Simulation summary

Calculations on an O vacancy holding one H (charge 0; as H on metal; the missing O was bonded to 2 In and 1 Zn; nearest metals Zn at 1.9 Å, In at 2.2 Å, In at 2.2 Å, In at 3.2 Å and Zn at 3.2 Å) in low-density amorphous structure of InGaZnO4 at 5.53 grams per cubic centimetre with HSE06 on r2SCAN geometries (remark: not checked against measurements; a learned potential made the glass; it may ionize in a larger cell; this form is never the stable one in HSE06) yield a standard deviation of the full EPR spectrum due to In, Ga and H hyperfine splittings of 916.3 mT, an overall ESR hyperfine broadening from In, Ga and H nuclei (standard deviation σ, single dominant nucleus excluded) of 19.6 mT and a PR_spin (fraction of cell, ≈170 atoms) of 0.019.